First-principles data

hexagonal LaThRu6B4 (space group P6/mmm)
functional: GGA-PBEsol
bulk modulus K: 240 GPa

rhombohedral germanium monosulfide (space group R3m)
functional: rVV10
bulk modulus K: 41 GPa
experimental value: GeS (alpha-SnS type, Pnma): bulk modulus = 40.7 GPa

cubic AlIn3N4 (space group P-43m)
functional: GGA-PBEsol
bulk modulus K: 152 GPa

CdHfAs2O8 (space group I-4m2)
functional: MACE-MPA-0 (machine-learned potential)
bulk modulus K: 135 GPa